Mo(110): N$_{2}$H$_{4}$* → 2 NH$_{2}$*
functional: optB88-vdW//rev-vdW-DF2
remark: not checked against measurements
reaction energy at infinite separation of the adsorbed species: -2.70 eV

the reaction CH2C(C)CH2O* → CH2C(C)CHO* + H* on Ru(10-15)
functional: optB88-vdW//rev-vdW-DF2
remark: not checked against measurements
reaction energy at infinite separation of the adsorbed species: -0.23 eV

amorphous SiO2 of low density, reaction Si-O + H2O → Si-OH + H-O of one molecule with one Si-O bond, at one 1.61 Å bond picked as typical, with the attacked Si bonded to 4 O, and the leaving O to 2 Si at an angle of 146° to the bond
functional: rev-vdW-DF2 on r²SCAN+rVV10 geometries
remark: the same calculation in r2SCAN+rVV10 missed its lab check on reaction energies; the glass is a bond-switching model
energy of reaction from the separated gas molecule and glass, negative when energetically favored: 0.27 eV

CH$_{2}$NH* dissociation into CH$_{2}$* and NH* on Ir(111)
functional: r²SCAN+rVV10//rev-vdW-DF2
remark: not checked against measurements
reaction energy at infinite separation of the adsorbed species: -0.11 eV